Crystal & Symmetry & Theory & Result \\
\hline
Fe1 Ni1 Ru1 Ta1 & Pmmm & r2SCAN & intensity reflection coefficient at 450 nm 62 %; intensity reflection coefficient at 550 nm 62 %; intensity reflection coefficient at 633 nm 62 %; intensity reflection coefficient at 650 nm 61 % \\
C2 Ga2 Mn3 Ti1 & P3m1 & r2SCAN & Re(ε) at 633 nm 7.7; Im(ε) at 633 nm 25 \\
Ta2MnSi3 & P63/mmc & r2SCAN & slope of ln(magnetic moment) vs. ln(volume) 4.45; bulk modulus B 227 GPa \\
Ba3 In3 Zn2 & Cmcm & r2SCAN & interband contribution to ε$_2$ at 0.5 eV 40; interband contribution to ε$_2$ at 0.75 eV 27; interband contribution to ε$_2$ at 1 eV 23; interband contribution to ε$_2$ at 1.25 eV 21; interband contribution to ε$_2$ at 1.5 eV 21; interband contribution to ε$_2$ at 2 eV 14 \\
Ag1 Cl6 Pa1 & C2/m & r²SCAN+rVV10 & electron density-of-states effective mass 38 m₀; 300 K effective density of conduction-band states N$_C$ 6e+21 per cm³; ΔE to next CB 0.20 eV; m$_h$* 1.6 m₀; in-plane hole mass 1.2 m₀; m*$_{DOS}$,h 3.5 m₀ \\
Pd5 Sn1 Ti1 & P4/mmm & r2SCAN & Re(ε) at 633 nm -3.9; Im(ε) at 633 nm 48 \\
Nb1 W7 & P4/mmm & r2SCAN & average Bader volume per Nb atom 13.3 Å³; average Bader volume per W atom 16.5 Å³ \\
La1 Pd1 Pt1 Si1 & P4/nmm & r2SCAN & D(E$_F$) 0.48 per eV per atom \\